Simulation summary

formula  symmetry  case  theory  remark  Fermi contact hyperfine parameter a of ¹¹⁵In [MHz]  b(¹¹⁵In) (A∥ = a + 2b) [MHz]
indium gallium zinc oxide (InGaZnO4)  P2/m  chromium dopant on a gallium site, Ga and Zn ordered in rows, charge +2, spin 1/2, about Cs symmetry, nucleus: In with 6 O at 2.14 to 2.40 Å, 3.61 Å from the atom with the most spin  DD-PBE0 on HSE06 geometries  the isotropic part lacks core polarization  14.3  0.25